Computed values

monoclinic gallium sesquioxide, carbon-carbon pair (C_{O}–C_{O}), lowest-energy structure taken separately for each charge / DD-r2SCAN (remark: the supercell may bias an open shell's anisotropy; not checked against measurements) / strain derivative of the defect formation energy, dE_f/dε, for biaxial tension in the (001) plane, q = -1, EF at the VBM -276 meV/% / strain derivative of the defect formation energy under uniaxial tension along [100], charge state -1, Fermi level at the VBM -108 meV/%
low quartz (silicon(IV) oxide), osmium substitutional on silicon, lowest-energy structure taken separately for each charge / DFT-r2SCAN (remark: the supercell may bias an open shell's anisotropy; not checked against measurements) / strain derivative of the defect formation energy, dE_f/dε, for biaxial tension in the (001) plane, q = +1, EF at the VBM 16 meV/% / dE_f/dε for uniaxial stress ∥ [100] (ε > 0 in tension, q = +1, EF = E_VBM, min. over orientations) -8 meV/% / max ∂E_form/∂ε for [100] uniaxial stress, tension positive, maximum taken over orientations, charge state q = +1, εF = VBM 14 meV/%
monoclinic zirconium(IV) oxide [P21/c, monoclinic], manganese substitutional on zirconium, lowest-energy structure taken separately for each charge / DFT-HSE06 (remark: the supercell may bias an open shell's anisotropy; not checked against measurements) / formation energy sensitivity to equibiaxial tensile strain in the (001) plane for the defect with charge 0, ∂E_form/∂ε 181 meV/% / dE_f/dε (uniaxial stress ∥ [100], tensile ε > 0, q = 0) 33 meV/%
A-type lanthanum sesquioxide, hydrogen-vacancy pair (H_{i}–V_{O}), lowest-energy structure taken separately for each charge / DFT-r2SCAN (remark: the spin is unsure; the supercell may bias an open shell's anisotropy; not checked against measurements) / strain derivative of the defect formation energy, dE_f/dε, for biaxial tension in the (001) plane, q = -2, EF at the VBM -147 meV/% / strain derivative of the defect formation energy under uniaxial tension along [100], charge state -2, Fermi level at the VBM -28 meV/%
indium gallium zinc oxide (InGaZnO4) [P2/m, monoclinic], oxygen-silicon pair (O_{i}–Si_{Ga}), cation-ordered structure, lowest-energy configuration for each charge state / DD-r2SCAN (remark: the pair may not be bound; the supercell may bias an open shell's anisotropy; not checked against measurements) / strain derivative of the defect formation energy, dE_f/dε, for biaxial tension in the (001) plane, q = +2, EF at the VBM 176 meV/% / strain derivative of the defect formation energy under uniaxial tension along [100], charge state +2, Fermi level at the VBM 10 meV/%
monoclinic hafnium(IV) oxide, lanthanum substitutional on hafnium, lowest-energy structure taken separately for each charge / DFT-r2SCAN (remark: the supercell may bias an open shell's anisotropy; not checked against measurements) / formation energy sensitivity to equibiaxial tensile strain in the (001) plane for the defect with charge 0, ∂E_form/∂ε -237 meV/% / dE_f/dε (uniaxial stress ∥ [100], tensile ε > 0, q = 0) -47 meV/%
tetragonal rutile tin(IV) oxide, hydrogen-vacancy pair (H_{i}–V_{Sn}), lowest-energy structure taken separately for each charge / DD-r2SCAN (remark: the supercell may bias an open shell's anisotropy; not checked against measurements) / strain derivative of the defect formation energy, dE_f/dε, for biaxial tension in the (001) plane, q = -2, EF at the VBM -185 meV/% / dE_f/dε for uniaxial stress ∥ [100] (ε > 0 in tension, q = -2, EF = E_VBM, min. over orientations) -47 meV/% / max ∂E_form/∂ε for [100] uniaxial stress, tension positive, maximum taken over orientations, charge state q = -2, εF = VBM -26 meV/%
cubic scandium sesquioxide [Ia-3, cubic], scandium vacancy, lowest-energy structure taken separately for each charge / DFT-HSE06 (remark: the supercell may bias an open shell's anisotropy; not checked against measurements) / minimum dE_f/dε over defect orientations for biaxial tensile strain in the (001) plane, charge state 0 -99 meV/% / maximum dE_f/dε over defect orientations for biaxial tensile strain in the (001) plane, charge state 0 0 meV/% / minimum ∂E_form/∂ε over orientations, uniaxial tension along [110] with lateral relaxation, charge state 0 -78 meV/% / maximum ∂E_form/∂ε over orientations, uniaxial tension along [110] with lateral relaxation, charge state 0 78 meV/%
α-aluminum(III) oxide, iron substitutional on aluminum, lowest-energy structure taken separately for each charge / DFT-r2SCAN (remark: the supercell may bias an open shell's anisotropy; not checked against measurements) / strain derivative of the defect formation energy, dE_f/dε, for biaxial tension in the (001) plane, q = +1, EF at the VBM 68 meV/% / dE_f/dε for uniaxial stress ∥ [100] (ε > 0 in tension, q = +1, EF = E_VBM, min. over orientations) 16 meV/% / max ∂E_form/∂ε for [100] uniaxial stress, tension positive, maximum taken over orientations, charge state q = +1, εF = VBM 29 meV/%
Si2N2O [Cmc21], vacancy of N next to a vacancy of Si, in its lowest form at each charge / DFT-r2SCAN (remark: the supercell may bias an open shell's anisotropy; not checked against measurements) / formation energy sensitivity to equibiaxial tensile strain in the (001) plane for the defect with charge 0, ∂E_form/∂ε -26 meV/% / dE_f/dε (uniaxial stress ∥ [100], tensile ε > 0, q = 0) -72 meV/%
magnesium monoxide (MgO) [Fm-3m, cubic], boron-boron pair (B_{Mg}–B_{Mg}), lowest-energy structure taken separately for each charge / DFT-r2SCAN (remark: the supercell may bias an open shell's anisotropy; not checked against measurements) / lowest (most negative or least positive) strain derivative of the formation energy among defect orientations, (001) biaxial tension, charge state -1, Fermi level at the valence band maximum -255 meV/% / upper bound over defect orientations of the formation energy change per unit tensile biaxial strain in the (001) plane, charge -1, Fermi level at VBM 56 meV/% / dE_f/dε for uniaxial stress ∥ [110] (ε > 0 in tension, q = -1, EF = E_VBM, min. over orientations) -123 meV/% / max ∂E_form/∂ε for [110] uniaxial stress, tension positive, maximum taken over orientations, charge state q = -1, εF = VBM 118 meV/%
beta-trisilicon tetranitride [P63/m, hexagonal], technetium substitutional on silicon, lowest-energy structure taken separately for each charge / DFT-HSE06 (remark: the supercell may bias an open shell's anisotropy; not checked against measurements) / formation energy sensitivity to equibiaxial tensile strain in the (001) plane for the defect with charge 0, ∂E_form/∂ε -126 meV/% / minimum ∂E_form/∂ε over orientations, uniaxial tension along [100] with lateral relaxation, charge state 0 -88 meV/% / maximum ∂E_form/∂ε over orientations, uniaxial tension along [100] with lateral relaxation, charge state 0 8 meV/%